DFT results

amorphous SiO2 of low density, one HF molecule, at one cell's bottleneck, in a ring of 9 Si and 9 O atoms, centred 2.56 Å from the nearest atom of the undisturbed glass, closest contact H to O 2.08 Å
functional: r²SCAN+rVV10
remark: not checked against measurements; the glass is a bond-switching model; a lower path may be missing
percolation barrier for permeation through the glass, measured from the free gas: -0.23 eV
bottleneck energy of the easiest diffusion path through the glass, relative to the most stable site: 0.25 eV
ΔZPE (permeation barrier): 0.04 eV